Simulation summary

## orthorhombic Nb₂BaO₄ (#57), Cl at the O position, crystallographic site 4d, (x, y, z) = (0.48, 0.65, 0.25)
r2SCAN with HSE06 band edges results
N_unpaired (q = +1): 0.00
N_unpaired (q = 0): 1
N_unpaired (q = -1): 0.00

## orthorhombic BaTeS₃ (#62), S self-interstitial
r2SCAN+rVV10 with HSE06 band edges results
remark: further charges may be stable
(+2/0) defect level above the top of the valence band: 0.67 eV
(+2/0) defect level below the bottom of the conduction band: 2.01 eV
(0/-1) defect level above the top of the valence band: 2.00 eV
(0/-1) defect level below the bottom of the conduction band: 0.68 eV
(-1/-2) defect level above the top of the valence band: 2.07 eV
(-1/-2) defect level below the bottom of the conduction band: 0.61 eV